Ir (Cm); r²SCAN; shear modulus: 125 GPa; Young's modulus: 321 GPa; vs experimental value: Ir (Fm-3m): shear modulus 214 GPa, Young's modulus 517 GPa
La2Pd4Ga3 (Cmce), (021) surface; the study of adsorption in HSE06+D4 (starting from r2SCAN's structures); adsorption energy of H by HSE06+D4: -0.73 eV; adsorption energy of CO by HSE06+D4: -1.59 eV; adsorption energy of H less that of CO by HSE06+D4: 0.87 eV
GaOF (Pmmn); HSE06; computed least direct gap: 5.01 eV; computed band gap with spin-orbit coupling: 5.01 eV
AgCuAl<sub>2</sub>Te<sub>4</sub> (I-4, No. 82); HSE06; computed band gap: 2.13 eV
BaCaN (F-43m, No. 216); r2SCAN+rVV10; surface energy of the lowest termination of the easiest face: 0.38 J/m²
C2H6BPO3 (P3); HSE06; computed band gap: 6.84 eV
ilmenite-type MnTiO<sub>3</sub>; HSE06; computed band gap: 3.70 eV
MS2-LiB; r2SCAN+rVV10; formation energy: -0.18 eV per atom
Zr<sub>3</sub>Ni<sub>3</sub>As<sub>4</sub> (I-43d, No. 220); r2SCAN+rVV10; magnetic moment: 0.00 μB per atom
galena (PbS); rev-vdW-DF2; formation energy: -0.60 eV per atom; vs experimental value: formation enthalpy -100.4 kJ/mol, or -0.5203 eV/atom (298 K)
PtTi<sub>4</sub>Te<sub>8</sub> (P-3m1, No. 164); r²SCAN; computed band gap: 0.00 eV
YAlC (Cmcm, No. 63); r²SCAN; density: 3.95 g/cm³; energy above competing phases: 187 meV/atom; cohesive energy: 5.44 eV/atom; states at Fermi level: 0.19 per eV per atom